Compound & Space group & Case & Theory & Remark & Result & observed \\
\hline
HfSn2Se3S3 & R3 & - & HSE06+D3(BJ) & doubtful: it includes the strain energy of another functional's geometry & E_f -0.8 eV per atom & - \\
Sn4SSe2Te & R3m & - & r²SCAN & - & theoretical density 5.804 g cm⁻³; average distance from each atom to its closest neighbor 2.899 angstrom; unit-cell edge length a 4.267 angstrom & - \\
MnCu5Al & P4/mmm & - & PBEsol & not the ground state & bulk modulus B 124 GPa & - \\
Pt3SSe5 & P31m & uniaxially strained by +1% along [11-20] & HSE06+D3(BJ) & doubtful: it relaxed to a cell whose proportions differ from the given one's by over 8% & calculated electronic band gap 0.0 eV & - \\
Ti3Co3NiPtAl2 & Cm & - & r²SCAN & - & calculated electronic band gap 0.0 eV & - \\
Bi2Se3 & P-3m1 & - & r2SCAN+D3(BJ) & - & elastic tensor component C33 38.65 GPa; elastic tensor component C44 9.92 GPa; Hill-averaged Poisson ratio 0.290 & - \\
MgLaFe2Sb2 & P-3m1 & - & PBEsol & doubtful & net spin moment 0.6 μ_B/atom & - \\
Mg3HgS3Se & Amm2 & - & HSE06 & - & E_f -1.2 eV per atom & - \\
Bi2Te3O10 & C2/c & -0.75% biaxial strain in the (001) plane & r²SCAN & - & unit-cell edge length a 16.14 angstrom; lattice parameter b 7.769 angstrom; c-axis length 8.229 angstrom; theoretical density 6.610 g cm⁻³; average distance from each atom to its closest neighbor 1.908 angstrom; shortest center-to-vertex distance in the Bi coordination polyhedron 2.210 angstrom & - \\
magnesium hafnium zirconium antimonide (Mg2HfZrSb4) & P2/m & - & LDA & - & density of states N(E) averaged over approximately E_F ± 0.2 eV 0.300 states/eV per atom & - \\
Ga4TeSe3 & Cm & - & PBEsol+D3 & - & average electron effective mass 0.14 m_0 & - \\
Fe-Al compound Fe7Al & I4/mmm & - & HSE06 & - & calculated electronic band gap 0.0 eV & - \\
Fe-Cu compound Fe7Cu & Fm-3m & - & r²SCAN & - & net spin moment 2.4 μ_B/atom & - \\
Sc6P4SeS & C2 & - & r²SCAN & - & density of states N(E) averaged over approximately E_F ± 0.4 eV 0.301 states/eV per atom & - \\
Mg-Ni-Al compound Mg2Ni2Al & Immm & - & MACE-MPA-0 (machine-learned potential) & - & Hill-averaged shear modulus G_H 41.19 GPa; modulus of elasticity (Hill average) 105.6 GPa; Hill-averaged Poisson ratio 0.282; aggregate compressional wave velocity V_P 5.739 km/s; v_t (polycrystal) 3.164 km/s; Debye temperature (elastic) 420.4 K & - \\
SiGe3 & P3m1 & -1.5% (0001) biaxial strain & SCAN & - & volume 22 Å³/atom & - \\
C18H12N4 & P-1 & +1.5% (001) biaxial strain & vdW-DF2 & doubtful & hole conductivity effective mass (directional harmonic mean) 1.052 m_0 & - \\
Co & Fm-3m & -3% uniaxial strain along [001] & HSE06 & - & calculated electronic band gap 0.0 eV & unstrained Co (A1, Fm-3m): band gap 0 eV (metallic, no gap) \\
Ti-Co compound TiCo & Pm-3m & -2% (110) biaxial strain & BEEF-vdW & - & net spin moment 0.4 μ_B/atom & - \\
silver gold indium antimonide (Ag7AuIn2Sb) & Cm & - & rMS-RPBEl & - & density of states N(E) averaged over approximately E_F ± 0.4 eV 0.297 states/eV per atom & - \\
BN & Fmm2 & +1.5% shear strain between [100] and [010] & GFN1-xTB (tight binding) & doubtful & hole conductivity effective mass (directional harmonic mean) 1.359 m_0 & - \\
perovskite CdTiO3 & Pnma & - & r²SCAN & - & Debye temperature (elastic) 591.2 K & - \\
In3GaTe4 & Pmmm & -0.8% uniaxial strain along [010] & r²SCAN & - & unit-cell edge length a 4.371 angstrom; lattice parameter b 6.093 angstrom; c-axis length 8.724 angstrom; theoretical density 6.607 g cm⁻³; average distance from each atom to its closest neighbor 3.047 angstrom; shortest center-to-vertex distance in the Te coordination polyhedron 3.047 angstrom & - \\
K3AlF6 & R-3 & - & SOGGA & - & volume 16 Å³/atom & - \\
tantalum osmium silver oxide (TaOsAgO6) & P312 & - & r²SCAN & - & theoretical density 8.398 g cm⁻³; average distance from each atom to its closest neighbor 1.999 angstrom; unit-cell edge length a 5.228 angstrom; c-axis length 4.803 angstrom & - \\
stannite Cu2ZnSiTe4 & I-42m & -1.5% biaxial strain in the (110) plane & evGW0@r2SCAN & - & calculated minimum vertical band gap 0.879 eV & unstrained Cu2ZnSiTe4 (tetragonal, I-42m): band gap 1.47 eV \\
Pd3AuIn5Sn3 & Cm & - & r²SCAN & - & E_f -0.4 eV per atom & - \\
ruthenium zirconium nitride (RuZr2N) & Immm & - & PBEsol & - & E_f -0.7 eV per atom & - \\
In4Al2N3As3 & P3m1 & - & LAK & - & density of states N(E) averaged over approximately E_F ± 0.4 eV 0.097 states/eV per atom & - \\
ZrPt2Se6 & C2/m & +2.4% biaxial strain in the (001) plane & TM & - & hole conductivity effective mass (directional harmonic mean) 0.522 m_0 & - \\
Ir-Co compound IrCo2 & P-3m1 & - & PBEsol & - & E_f 0.1 eV per atom & - \\
Hf2NbSe2Te4 & P3m1 & +4.5% (0001) biaxial strain & HSE06+D3(BJ) & - & density of states N(E) averaged over approximately E_F ± 0.2 eV 0.223 states/eV per atom & - \\